First-principles data

We ran r2SCAN on Ba2OI2 [Ibam] and found that its bulk modulus B is 25 GPa.
We ran r2SCAN on Co5AlSi2 [P4/mmm] and found that its crystallographic density Dx is 7.27 g/cm^3, its ΔE vs. competing phases is 7 meV/atom, its cohesive energy Ec is 4.94 eV per atom and its DOS at the Fermi level is 0.27 per eV per atom.
When tetragonal MgNi4S5 [I4/mmm] is calculated with r2SCAN+rVV10, the V/N is 19 A^3/atom.
We ran r2SCAN on the (103) surface of tetragonal BaCdOS [I-4m2] and found that its γ_surf is 0.6 J m⁻².